Relaxed structures from a DFT study of S at the asymmetric 61.9° grain boundary (1 -5 5)/(-7 -1 1) (Σ17) in fluorite CoSi2

They can include metastable forms and reference structures, such as a clean host or a free molecule. Learned potentials proposed many of the starting structures, and made any amorphous part.

The guest in the perfect crystal (Co48SSi96), relaxed in r2SCAN:
145
Lattice="13.0204 0 0 -4.3401 12.2757 0 -4.3401 -6.1379 11.276" pbc="T T T"
Co 6.539 0.015 0
Si 2.37 0.88 0
Si 6.489 2.318 0.002
Si -0.031 2.544 0
Co 2.131 3.052 -0.001
Co 8.658 3.085 0.001
Si 2.173 5.373 0.003
Si 8.659 5.385 0.003
Co 4.337 6.139 0.001
Co 10.845 6.108 0.001
Si 0.012 6.894 0
Si 6.499 6.916 0
Si -2.146 8.32 0.003
Si 4.337 8.434 0.003
Co -0.031 9.23 0.001
Co 6.511 9.248 0.002
Si 8.639 9.751 0.001
Si 2.186 9.967 0.001
Co -2.123 10.711 0.002
Si 0.123 11.525 0.003
Si 6.27 11.457 0
Co 3.219 -0.041 1.829
Co -3.229 9.257 1.829
Si 7.584 -0.769 1.889
Co 9.76 0.007 1.883
Si 5.424 0.772 1.883
Si 3.265 2.315 1.904
Si 9.721 2.333 1.881
Co -1.092 3.07 1.883
Co 5.41 3.069 1.883
Si 1.092 3.865 1.91
Si 7.572 3.853 1.885
Si -1.088 5.379 1.889
Si 5.42 5.375 1.889
Co 1.087 6.144 1.88
Co 7.591 6.153 1.885
Si -3.259 6.906 1.884
Si 3.262 6.901 1.888
Si 1.094 8.432 1.887
Si 7.587 8.426 1.906
Co 3.249 9.202 1.881
Si 5.399 9.96 1.912
Si -1.005 9.919 1.968
Si 1.164 -0.822 2.086
Si -1.219 0.862 2.061
Co -0.016 0.013 3.725
Si 4.343 -0.768 3.764
Si 10.823 -0.787 3.783
Co 6.495 0.005 3.756
Si 2.188 0.785 3.773
Si 8.659 0.774 3.77
Si 0.01 2.334 3.783
Si 6.502 2.311 3.766
Co 2.174 3.063 3.756
Co 8.669 3.079 3.757
Si 4.345 3.845 3.77
Si -2.181 3.854 3.769
Si 2.17 5.375 3.767
Si 8.671 5.375 3.767
Co 4.338 6.139 3.772
Co -2.178 6.152 3.755
Si 0.004 6.9 3.763
Si 6.504 6.9 3.771
Si -2.168 8.437 3.764
Si 4.336 8.438 3.767
Co 0.021 9.192 3.796
Co 6.517 9.207 3.757
Si -4.35 9.954 3.774
Si 2.176 9.975 3.764
Co 7.598 -3.061 5.639
Si 3.251 -2.298 5.64
Si 9.765 -2.3 5.638
Si 1.077 -0.762 5.633
Si 7.585 -0.76 5.64
Co 3.252 0.006 5.629
Co 9.761 -0.005 5.639
Si -1.089 0.771 5.638
Si 5.423 0.769 5.637
Si -3.244 2.294 5.612
Si 3.254 2.303 5.64
Co -1.08 3.075 5.638
Co 5.42 3.07 5.649
Si 1.086 3.838 5.637
Si 7.591 3.84 5.634
Si -1.093 5.377 5.639
Si 5.417 5.377 5.646
Co -5.427 6.142 5.648
Co 1.081 6.134 5.64
Si -3.256 6.908 5.637
Si 3.25 6.911 5.638
Si -5.425 8.438 5.64
Co -3.26 9.208 5.629
Si 1.095 8.433 5.667
Si 2.163 -3.829 7.513
Si 8.69 -3.803 7.496
Co -2.165 -3.075 7.52
Co 4.329 -3.059 7.52
Si 0.005 -2.293 7.504
Si 6.498 -2.281 7.505
Si -2.17 -0.764 7.514
Si 4.329 -0.762 7.514
Co -0.001 0.001 7.507
Co 6.501 0.016 7.522
Si -4.338 0.762 7.512
Si 2.165 0.761 7.505
Si -0.003 2.3 7.513
Si 6.511 2.301 7.517
Co -4.319 3.053 7.482
Co 2.178 3.068 7.521
Si -2.163 3.836 7.512
Si 4.331 3.816 7.503
Si -4.337 5.368 7.515
Si 2.143 5.351 7.496
Co -2.186 6.141 7.521
Si -6.493 6.923 7.502
Si -0.021 6.912 7.504
Co 4.325 6.15 7.551
Si 5.503 5.317 9.192
Si 3.12 7.003 9.211
Si -5.346 3.781 9.309
Si -1.073 -3.824 9.374
Si 5.38 -3.804 9.398
Co 1.071 -3.07 9.392
Co 7.588 -3.066 9.393
Si -3.25 -2.273 9.362
Si 3.233 -2.284 9.389
Si 1.08 -0.764 9.393
Si 7.591 -0.758 9.392
Co -3.253 0.007 9.398
Co 3.252 0.016 9.395
Si -1.078 0.762 9.388
Si 5.422 0.77 9.393
Si -3.246 2.294 9.396
Si 3.246 2.288 9.376
Co -1.091 3.063 9.398
Si 1.061 3.823 9.363
Si -1.095 5.37 9.39
Co -5.461 6.096 9.449
Co 1.079 6.145 9.391
Si -3.256 6.909 9.392
Co 5.451 3.121 9.451
S 8.438 -5.973 11.274
Si 4.322 -5.333 11.274
Si -0.014 -2.295 11.274
Si 6.47 -2.294 11.274

The guest in the perfect crystal (Co48SSi96), relaxed in r2SCAN:
145
Lattice="13.0204 0 0 -4.3401 12.2757 0 -4.3401 -6.1379 11.276" pbc="T T T"
S 0.092 0.038 0.001
Si 2.411 0.854 0
Si 6.493 2.299 0
Si -0.01 2.512 -0.001
Co 2.146 3.048 -0.001
Co 8.662 3.113 0.001
Si 10.815 3.868 -0.001
Si 2.169 5.368 0.003
Si 8.661 5.403 0.003
Co 4.337 6.107 0.001
Co 10.84 6.141 0.001
Si -0.002 6.889 0
Si 6.497 6.916 0
Si 4.346 8.333 0.003
Si -2.169 8.413 0.003
Co -0.039 9.188 0
Co 6.474 9.286 0.003
Si 8.655 9.753 0.001
Si 2.065 9.924 0.001
Co 4.313 10.74 0.001
Si 0.035 11.486 0.002
Si 6.525 11.522 -0.001
Co 2.23 12.231 0
Co 9.77 -0.03 1.812
Co 3.289 9.255 1.827
Co 3.243 -0.002 1.864
Si 5.428 0.767 1.879
Si 3.263 2.328 1.912
Si 9.719 2.336 1.88
Co -1.094 3.039 1.865
Co 5.421 3.062 1.877
Si 1.089 3.863 1.903
Si 7.577 3.858 1.888
Si -1.087 5.37 1.882
Si 5.413 5.366 1.892
Co 1.089 6.147 1.883
Co 7.577 6.155 1.88
Si -3.262 6.909 1.882
Si 3.254 6.912 1.884
Si 1.097 8.436 1.885
Si 7.567 8.421 1.918
Co -3.288 9.237 1.863
Si -1.071 9.949 1.88
Si 1.18 -0.829 2.05
Si 7.548 -0.725 1.973
Si 5.462 9.936 1.98
Si -1.21 0.841 2.061
Co -0.018 0.006 3.726
Co -2.178 6.142 3.746
Co 0.007 9.206 3.749
Si 4.339 -0.766 3.769
Si 10.824 -0.785 3.793
Co 6.494 0.017 3.785
Si 2.179 0.787 3.778
Si 8.673 0.774 3.757
Si 0.003 2.332 3.79
Si 6.503 2.314 3.766
Co 2.163 3.073 3.756
Co 8.676 3.068 3.757
Si -2.174 3.848 3.765
Si 4.342 3.847 3.762
Si 2.161 5.379 3.772
Si 8.668 5.372 3.758
Co 4.327 6.15 3.764
Si -0.006 6.905 3.76
Si 6.501 6.899 3.773
Si -2.173 8.441 3.757
Si 4.324 8.442 3.76
Co 6.514 9.201 3.796
Si -4.355 9.958 3.791
Si 2.168 9.975 3.752
Co 1.085 -3.063 5.637
Co 7.583 -3.063 5.629
Si 3.255 -2.302 5.629
Si 9.752 -2.291 5.649
Si 1.072 -0.761 5.638
Si 7.582 -0.76 5.65
Co 3.246 -0.003 5.636
Co 9.755 0.011 5.631
Si -1.09 0.772 5.638
Si -3.264 2.309 5.64
Si 3.262 2.296 5.622
Co -1.095 3.073 5.649
Co 5.425 3.076 5.639
Si 1.075 3.845 5.627
Si 7.595 3.837 5.643
Si -1.097 5.378 5.628
Si 5.413 5.378 5.643
Co 1.075 6.148 5.646
Co 7.587 6.135 5.641
Si -3.266 6.912 5.619
Si 3.249 6.911 5.638
Si 1.073 8.447 5.639
Si 5.412 0.775 5.656
Si -5.417 8.432 5.658
Si 2.161 -3.827 7.513
Si 8.683 -3.807 7.488
Co -2.178 -3.065 7.52
Co 4.333 -3.07 7.518
Si 0.001 -2.29 7.512
Si 6.503 -2.288 7.51
Si -2.18 -0.76 7.508
Si 4.326 -0.765 7.522
Co -0.014 0.012 7.515
Co 6.501 0.006 7.53
Si -4.347 0.767 7.515
Si 2.161 0.76 7.503
Si -0.017 2.304 7.521
Si 6.507 2.305 7.523
Co -4.333 3.068 7.528
Co 2.176 3.062 7.484
Si -2.171 3.835 7.524
Si 4.326 3.819 7.485
Si -4.342 5.371 7.511
Si 2.144 5.352 7.486
Co -2.188 6.152 7.492
Si -6.501 6.925 7.497
Si -0.009 6.911 7.518
Co 4.322 6.143 7.553
Si 5.519 5.309 9.229
Si 3.128 6.981 9.216
Si 1.122 3.797 9.297
Si -1.132 5.412 9.305
Si -1.076 -3.811 9.366
Si 5.377 -3.802 9.397
Co 1.081 -3.078 9.397
Co 7.585 -3.098 9.41
Si -3.253 -2.275 9.37
Si 3.236 -2.28 9.386
Si 1.073 -0.773 9.389
Si 7.592 -0.767 9.397
Co -3.252 0.008 9.395
Co 3.238 0.016 9.399
Si -1.087 0.773 9.392
Si 5.417 0.771 9.394
Si -3.243 2.298 9.395
Si 3.225 2.283 9.365
Co 5.392 3.099 9.416
Si -5.412 3.811 9.395
Co -5.439 6.134 9.414
Si -3.252 6.904 9.396
Co -1.052 3.115 9.454
Co 1.088 6.107 9.463
Si 4.319 -5.25 11.274
Si -0.009 -2.312 11.274

The guest in the perfect crystal (Co48SSi96), relaxed in r2SCAN:
145
Lattice="13.0204 0 0 -4.3401 12.2757 0 -4.3401 -6.1379 11.276" pbc="T T T"
Si 6.493 2.317 0.004
Si -0.004 2.514 0
Si 4.338 3.847 0.002
Si 8.661 5.381 0.006
Si 0.006 6.89 0.003
Si 6.5 6.904 0.003
Si -2.138 8.415 0.003
Co 0.022 9.192 0.031
Si 2.187 9.974 0.004
Si 6.312 11.441 0.001
Si 0.034 11.486 0.003
S -0.05 0.035 0.087
Si 7.585 -0.761 1.883
Co 3.228 0.003 1.852
Co 9.781 0 1.867
Si 5.422 0.771 1.88
Si 3.264 2.327 1.905
Si 9.735 2.323 1.856
Co -1.079 3.055 1.867
Co 5.416 3.073 1.89
Si 7.58 3.848 1.872
Si 1.102 3.855 1.902
Si -1.094 5.377 1.883
Si 5.414 5.379 1.878
Co 1.081 6.132 1.88
Co 7.588 6.146 1.891
Si -3.258 6.908 1.88
Si 3.246 6.913 1.864
Si 1.101 8.428 1.907
Si 7.576 8.423 1.907
Co -3.265 9.233 1.852
Co 3.259 9.213 1.881
Si -1.053 9.953 1.886
Si 5.412 9.955 1.904
Si 1.177 -0.833 2.051
Si -1.209 0.856 2.093
Co -0.004 0.004 3.74
Co 8.689 3.063 3.723
Co 4.319 6.152 3.739
Si 4.336 -0.767 3.754
Si 10.824 -0.789 3.791
Co 6.497 0.013 3.759
Si 2.182 0.787 3.776
Si 8.667 0.768 3.753
Si 0.011 2.333 3.792
Si 6.498 2.308 3.766
Co 2.177 3.071 3.766
Si -2.174 3.849 3.753
Si 4.344 3.841 3.77
Si 2.162 5.379 3.762
Si 8.671 5.378 3.766
Co -2.185 6.145 3.759
Si -0.004 6.905 3.76
Si 6.507 6.902 3.77
Si -2.171 8.441 3.754
Si 4.33 8.443 3.761
Co -0.003 9.209 3.763
Co 6.511 9.2 3.767
Si -4.354 9.959 3.776
Si 2.169 9.98 3.76
Si 7.645 3.802 5.54
Si 3.247 -2.294 5.631
Si 9.754 -2.282 5.633
Si 1.085 -0.767 5.639
Si 7.583 -0.77 5.636
Co 3.259 0.012 5.633
Co 9.75 0.019 5.641
Si -1.089 0.771 5.636
Si 5.423 0.775 5.637
Si -3.268 2.311 5.641
Si 3.261 2.305 5.642
Co -1.108 3.078 5.642
Si 1.066 3.841 5.633
Si -1.085 5.383 5.636
Si 5.363 5.414 5.56
Co 1.092 6.143 5.64
Si -3.262 6.905 5.638
Si 3.255 6.907 5.641
Si -5.425 8.43 5.641
Si 1.076 8.446 5.637
Co -3.264 9.199 5.633
Co 3.253 9.201 5.639
Co 5.452 3.118 5.697
Co 7.559 6.096 5.696
Si 2.168 -3.825 7.515
Si 8.693 -3.808 7.487
Co 4.332 -3.063 7.514
Co -2.172 -3.028 7.512
Si 0.006 -2.287 7.507
Si 6.503 -2.31 7.513
Si 4.328 -0.768 7.517
Si -2.174 -0.738 7.511
Co -0.006 0.005 7.509
Co 6.503 -0.031 7.525
Si -4.348 0.782 7.515
Si 2.16 0.758 7.508
Si 6.5 2.194 7.527
Si -0.03 2.296 7.511
Co -4.412 3.12 7.519
Co 2.13 3.058 7.514
Si -2.185 3.839 7.516
Si 4.231 3.793 7.507
Co 6.518 4.598 7.501
Si 2.147 5.348 7.487
Si -4.242 5.415 7.526
Co -2.143 6.155 7.524
Si 0.007 6.916 7.514
Si -6.505 7.024 7.506
Co 4.392 6.101 7.559
Si 3.16 6.974 9.203
Si -1.071 -3.806 9.365
Si 5.385 -3.808 9.394
Co 1.075 -3.071 9.393
Co 7.603 -3.106 9.404
Si -3.246 -2.265 9.369
Si 3.237 -2.287 9.388
Si 1.08 -0.765 9.391
Si 7.591 -0.777 9.398
Co -3.263 0.015 9.389
Co 3.253 0.011 9.395
Si -1.087 0.768 9.39
Si 5.419 0.774 9.394
Si -3.259 2.304 9.387
Si 3.231 2.279 9.366
Co -1.103 3.072 9.39
Co 5.439 3.146 9.374
Si 1.054 3.815 9.372
Si -1.077 5.378 9.397
Si 5.411 5.382 9.417
Co -5.492 6.1 9.373
Co 1.123 6.142 9.405
Si -3.262 6.91 9.394
Si -5.362 3.793 9.485
Co 2.16 -6.13 11.269
Si 4.307 -5.35 11.27
Si -1.957 -5.298 11.261
Co -2.186 -3.099 11.265
Co 4.329 -3.061 11.268
Si 6.481 -2.275 11.27
Si -2.172 -0.767 11.272
Co -0.005 0.004 11.268
Co 6.5 0.008 11.269
Si 0 2.304 11.273
Co 2.194 3.094 11.269
Si 4.344 3.613 11.262

The guest in the perfect crystal (Co48SSi96), relaxed in r2SCAN:
145
Lattice="13.0204 0 0 -4.3401 12.2757 0 -4.3401 -6.1379 11.276" pbc="T T T"
S 12.983 0.008 0.014
Si 2.353 0.839 -0.001
Co 2.163 3.047 0.002
Co 8.63 3.039 0.049
Si 4.341 3.84 0
Si 2.171 5.375 0.001
Si 8.665 5.385 0.001
Co 4.342 6.127 0.005
Si 0.002 6.901 0.001
Si -2.142 8.418 0.004
Si 4.34 8.428 0.001
Co 0.007 9.214 0.001
Co 6.519 9.25 0.008
Si 8.678 9.764 0.003
Si 2.18 9.974 0.002
Si 6.296 11.446 0.002
Si 0.03 11.491 0.004
Co 6.529 0.046 0.054
Si 7.587 -0.875 1.88
Co 3.185 -0.013 1.865
Co 9.729 0.056 1.857
Si 5.312 0.728 1.881
Co 7.599 1.536 1.877
Si 3.275 2.325 1.907
Si 9.83 2.382 1.875
Co 5.484 3.022 1.879
Co -1.048 3.058 1.867
Si 1.113 3.867 1.905
Si 7.582 3.957 1.882
Si -1.085 5.377 1.881
Si 5.422 5.367 1.887
Co 1.086 6.138 1.881
Co 7.587 6.183 1.883
Si -3.256 6.913 1.881
Si 3.257 6.886 1.885
Si 1.087 8.43 1.887
Si 7.575 8.442 1.913
Co -3.267 9.232 1.868
Co 3.254 9.169 1.884
Si -1.061 9.949 1.881
Si 5.4 9.964 1.907
Si 1.153 -0.843 2.055
Si -1.197 0.843 2.06
Co -0.024 0.003 3.732
Co 6.537 0.048 3.699
Co 8.639 3.033 3.704
Si 4.345 -0.764 3.759
Si 10.817 -0.778 3.785
Si 2.17 0.786 3.786
Si 0.017 2.33 3.79
Co 2.182 3.071 3.758
Si -2.182 3.844 3.761
Si 4.35 3.838 3.761
Si 2.166 5.381 3.769
Si 8.675 5.37 3.76
Co -2.178 6.132 3.755
Co 4.342 6.126 3.765
Si -0.006 6.911 3.756
Si 6.503 6.913 3.769
Si -2.169 8.432 3.762
Si 4.329 8.427 3.773
Co 0.003 9.215 3.762
Co 6.496 9.224 3.762
Si -4.358 9.952 3.788
Si 2.165 9.981 3.757
Si 8.721 0.739 3.85
Si 6.454 2.342 3.851
Co 7.58 -3.054 5.635
Si 3.25 -2.302 5.637
Si 9.753 -2.296 5.644
Si 1.081 -0.762 5.635
Si 7.58 -0.759 5.634
Co 3.262 0.001 5.63
Si -1.087 0.774 5.643
Si 5.426 0.767 5.633
Si -3.265 2.311 5.632
Si 3.249 2.301 5.646
Co -1.1 3.078 5.633
Si 1.075 3.84 5.634
Si 7.596 3.839 5.635
Si -1.093 5.382 5.645
Si 5.421 5.379 5.647
Co -5.419 6.133 5.634
Co 1.077 6.144 5.633
Si -3.25 6.908 5.643
Si 3.254 6.912 5.635
Si -5.428 8.436 5.637
Si 1.074 8.442 5.65
Co -3.257 9.207 5.632
Co -3.25 -0.004 5.671
Co 5.406 3.082 5.671
Si 2.165 -3.832 7.508
Si 8.681 -3.803 7.493
Co -2.179 -3.069 7.514
Co 4.334 -3.058 7.526
Si -0.01 -2.285 7.488
Si 6.504 -2.289 7.517
Si -2.163 -0.763 7.532
Si 4.33 -0.761 7.519
Co -0.001 0.011 7.509
Co 6.501 0.005 7.513
Si -4.344 0.773 7.528
Si 2.168 0.763 7.507
Si -0.017 2.306 7.514
Si 6.505 2.303 7.528
Co -4.34 3.075 7.509
Co 2.159 3.068 7.516
Si -2.172 3.836 7.519
Si 4.313 3.826 7.51
Si -4.341 5.375 7.52
Si 2.157 5.351 7.475
Co -2.178 6.137 7.533
Co 4.342 6.15 7.546
Si -6.491 6.926 7.488
Si -0.01 6.91 7.508
Si 5.522 5.308 9.225
Si 3.154 6.987 9.215
Si -1.079 -3.813 9.365
Si 5.383 -3.803 9.402
Co 1.06 -3.051 9.358
Co 7.587 -3.083 9.417
Si -3.246 -2.277 9.37
Si 3.241 -2.286 9.393
Si 1.076 -0.756 9.387
Si 7.59 -0.757 9.391
Co -3.256 0.003 9.403
Co 3.25 0.002 9.4
Si -1.081 0.77 9.394
Si 5.422 0.777 9.391
Si -3.254 2.297 9.39
Si 3.231 2.283 9.377
Co -1.092 3.076 9.404
Co 5.413 3.102 9.419
Si -5.396 3.811 9.393
Si 1.065 3.816 9.366
Si -1.095 5.373 9.402
Co -5.451 6.137 9.421
Co 1.119 6.132 9.382
Si -3.26 6.907 9.396
Si 4.348 -5.372 11.173
Si 2.099 -3.795 11.184
Si -4.335 -3.611 11.271
Si 6.468 -2.275 11.274
Co 6.5 -0.003 11.274
Si 2.16 0.784 11.274

The guest in the perfect crystal (Co48SSi96), relaxed in r2SCAN:
145
Lattice="13.0204 0 0 -4.3401 12.2757 0 -4.3401 -6.1379 11.276" pbc="T T T"
S 0.03 -0.002 0.011
Si 2.372 0.838 0.001
Si 8.64 0.793 0.001
Si 6.49 2.31 0.003
Si -0.008 2.521 0.001
Co 2.151 3.034 0.005
Co 8.662 3.07 0.001
Si 10.811 3.868 0
Si 2.169 5.362 0
Si 8.668 5.384 0.004
Co -2.17 6.15 -0.001
Co 4.328 6.156 0.006
Si 6.499 6.909 -0.001
Si -2.141 8.422 0.001
Si 4.328 8.444 0.006
Co 6.506 9.237 0.005
Si 6.316 11.444 0
Co 0.038 9.246 0.051
Co 2.14 12.236 0.054
Si 7.698 -0.72 1.882
Co 3.281 -0.048 1.856
Co 9.826 0.022 1.865
Si 5.422 0.884 1.878
Si 3.269 2.32 1.907
Si 9.731 2.336 1.882
Co -1.084 3.051 1.866
Co 5.415 3.117 1.882
Si 1.097 3.843 1.908
Si 7.582 3.854 1.884
Si -1.094 5.371 1.883
Si 5.413 5.4 1.889
Co 1.082 6.103 1.882
Co 7.583 6.147 1.882
Si -3.264 6.907 1.881
Si 3.248 6.92 1.885
Si 1.086 8.328 1.886
Si 7.557 8.418 1.911
Co -3.302 9.226 1.869
Co 3.184 9.265 1.882
Si -1.16 9.902 1.876
Si 5.392 9.96 1.906
Co 1.069 10.75 1.879
Si 1.187 -0.837 2.061
Si -1.164 0.85 2.053
Co 0.014 0.008 3.731
Co 6.474 -0.038 3.697
Co 0.031 9.253 3.707
Si 10.84 -0.777 3.789
Si 2.193 0.788 3.783
Si 8.665 0.773 3.758
Si 0.007 2.333 3.789
Si 6.504 2.304 3.759
Co 2.172 3.062 3.76
Co 8.667 3.069 3.761
Si -2.182 3.849 3.76
Si 4.339 3.858 3.769
Si 2.166 5.372 3.771
Si 8.676 5.372 3.759
Co -2.171 6.15 3.756
Co 4.326 6.159 3.765
Si -0.003 6.914 3.758
Si 6.502 6.905 3.768
Si -2.167 8.438 3.763
Si 4.319 8.447 3.766
Co 6.486 9.215 3.759
Si -4.369 9.956 3.788
Si 4.29 -0.73 3.852
Si 2.216 9.945 3.852
Si 3.254 -2.301 5.631
Si 9.758 -2.29 5.644
Si 1.077 -0.766 5.646
Si 7.582 -0.757 5.634
Co 9.747 0.008 5.632
Si -1.092 0.769 5.633
Si 5.429 0.768 5.631
Si -3.26 2.31 5.64
Si 3.255 2.307 5.644
Co -1.092 3.077 5.633
Co 5.429 3.064 5.633
Si 1.079 3.847 5.634
Si 7.595 3.844 5.647
Si -1.099 5.376 5.645
Si 5.415 5.373 5.636
Co 7.593 6.141 5.633
Co 1.069 6.152 5.635
Si -3.257 6.902 5.645
Si 3.248 6.907 5.645
Si -5.425 8.442 5.635
Si 1.074 8.446 5.639
Co -3.25 9.206 5.632
Co 7.603 -3.071 5.674
Co 3.238 0.014 5.669
Si 2.162 -3.832 7.519
Si 8.697 -3.817 7.513
Co -2.169 -3.06 7.515
Co 4.328 -3.066 7.51
Si 0.005 -2.298 7.509
Si 6.503 -2.292 7.528
Si -2.179 -0.755 7.511
Si 4.331 -0.764 7.528
Co -0.01 -0.002 7.509
Co 6.506 0.007 7.513
Si -4.343 0.768 7.518
Si 2.153 0.771 7.528
Si 0 2.294 7.492
Si 6.504 2.301 7.518
Co -4.345 3.065 7.527
Co 2.169 3.078 7.514
Si -2.175 3.838 7.509
Si 4.329 3.813 7.49
Si -4.341 5.373 7.508
Si 2.14 5.359 7.491
Co -2.172 6.143 7.534
Co 4.328 6.135 7.546
Si -6.509 6.933 7.473
Si -0.009 6.91 7.518
Si 5.515 5.299 9.214
Si 3.148 6.979 9.225
Si -1.075 -3.808 9.367
Si 5.384 -3.803 9.395
Co 1.082 -3.07 9.4
Co 7.595 -3.093 9.419
Si -3.244 -2.275 9.372
Si 3.242 -2.288 9.387
Si 1.07 -0.764 9.397
Si 7.585 -0.768 9.392
Co -3.262 0.006 9.4
Co 3.244 0.005 9.402
Si -1.087 0.761 9.385
Si 5.418 0.767 9.39
Si -3.252 2.296 9.397
Si 3.233 2.285 9.373
Co -1.071 3.056 9.362
Co 5.421 3.093 9.417
Si -5.395 3.81 9.401
Si 1.069 3.819 9.363
Si -1.089 5.374 9.398
Co 1.099 6.146 9.421
Co -5.47 6.151 9.381
Si -3.255 6.91 9.4
Si -2.111 3.802 11.185
Si -4.359 5.382 11.174
Si -0.01 -2.281 11.272
Si -4.336 0.762 11.274
Si 4.324 3.62 11.272
